compound & functional & DOS near EF (about ±0.4 eV) [states/eV per atom] & highest Γ-point phonon frequency of the simulation cell [1/cm] \\
\hline
A15 Nb3Pb & DFT (PBEsol) & 1.178 & 188.5 \\